compound & case & method & remark & result \\
\hline
pristine aluminum (111) substrate & O atom (bonded to C, and to Al of the surface) of intact adsorbed hexafluoroacetylacetone (enol), surface coverage 0.91 nm⁻² & r²SCAN+rVV10 & - & O-C bond distance 1.32 Å; adsorbate–surface O–Al bond length 1.80 Å; height above the topmost non-hydrogen atom of the adsorbate-free surface 2.0 Å \\
bare monoclinic HfO2(-111) & O atom (in C4H9O; bonded to C, and to Hf of the surface) of reacted tBuOH (split into C4H9O (on Hf) and H (on O)), coverage 0.76 per nm² & r²SCAN+rVV10 & other products may be lower & O-C bond distance 1.41 Å; adsorbate–surface O–Hf bond length 1.95 Å; height above the topmost non-hydrogen atom of the adsorbate-free surface 0.7 Å \\
diamond (carbon) & $\mathrm{Ge_{C}}$-$\mathrm{O_{C}}$, defect charge -1, C1 point symmetry & r2SCAN & - & O–C bond length at the defect 1.302 Å; total magnetic moment (spin contribution) 1 Bohr magnetons \\